Simulation summary

crystal	case	method	remark	result
a-ZnSnO3	one H2O molecule	transition-state theory on r²SCAN on r²SCAN+rVV10 geometries	not checked against measurements; a learned potential made the glass; for the intact gas, which may also react with the glass; may be too low, as a cell with no path isn't counted; uncertain by an order of magnitude or more; a real film may be far more permeable	log₁₀ P in mol/(m·s·Pa) at 200 °C (dilute gas, median over one cell) -46.8; log₁₀ P in mol/(m·s·Pa) at 400 °C (dilute gas, median over one cell) -37.8
amorphous GeSe2	one CO molecule, at one cell's bottleneck, centred 1.98 Å from the nearest atom of the undisturbed glass, closest contact O to Se 2.93 Å	transition-state theory on r²SCAN+rVV10	not checked against measurements; a learned potential made the glass; uncertain by an order of magnitude or more; a real film may be far more permeable	log₁₀ gas permeability in mol·m/(m²·s·Pa), that cell, dilute limit, 25 °C -24.9; log₁₀ gas permeability in mol·m/(m²·s·Pa), that cell, dilute limit, 200 °C -21.2; log₁₀ gas permeability in mol·m/(m²·s·Pa), that cell, dilute limit, 400 °C -19.2